Computed values

1. Ir6Te3S (R3): PET-OMAD-S (machine-learned potential) (remark: doubtful: the cell and its end members may not have kept one structure) E_mix (ref. Ir3Te2 and Ir3S2, both R32) 32.63 meV atom⁻¹
2. Ir3TeS (R3): HSE06 (remark: doubtful: it includes the strain energy of another functional's geometry) E_mix (ref. Ir3Te2 and Ir3S2, both R32) 21.64 meV atom⁻¹